formula & system & functional & remark & peak cross-section of the O K-edge absorption (1st of 5 peaks) [Mb] & peak cross-section of the O K-edge absorption (2nd of 5 peaks) [Mb] & peak cross-section of the O K-edge absorption (3rd of 5 peaks) [Mb] & peak cross-section of the O K-edge absorption (4th of 5 peaks) [Mb] & peak cross-section of the O K-edge absorption (5th of 5 peaks) [Mb] \\
\hline
a-InGaZnO₄ cooled at a rate of 270 × 10¹² K/s & O atom (neighbours Ga at 1.86 Å (which has 4 O), In at 2.15 Å (6 O), In at 2.35 Å (6 O), In at 2.45 Å (6 O)), defect-free, melt-quenched sample 1, broadened by 1 eV, energy scale aligned to the experimental peak of ZnO & r2SCAN with half a core hole & not checked against measurements; a learned potential made the glass & 1.23 & 0.87 & 0.84 & 0.59 & 0.50 \\